{"formula": "AlSiCN", "sg": "P3m1, no. 156", "xc": "derived from first-order quasi-harmonic phonons in HSE06 (with r²SCAN's k-mesh correction)", "thermoelastic relaxation strength at 300 K by HSE06 [parts per thousand]": 1.76}
{"formula": "La6WO12", "sg": "R-3, no. 148", "xc": "derived from first-order quasi-harmonic phonons in HSE06 (with r²SCAN's k-mesh correction)", "thermoelastic relaxation strength at 300 K by HSE06 [parts per thousand]": 15.44}
{"formula": "Dy3GaS6", "sg": "Cmc2_1, no. 36", "xc": "derived from first-order quasi-harmonic phonons in HSE06 (with r²SCAN's k-mesh correction)", "thermoelastic relaxation strength at 300 K by HSE06 [parts per thousand]": 12.26}
{"formula": "Ca2AgTaO6", "sg": "P2_1/m, no. 11", "xc": "derived from first-order quasi-harmonic phonons in HSE06 (with r²SCAN's k-mesh correction)", "thermoelastic relaxation strength at 300 K by HSE06 [parts per thousand]": 6.44}